Ge4Si (space group C2/m) was studied in PET-OMat-S (machine-learned potential), where its ΔEf equals 0.01 eV/atom.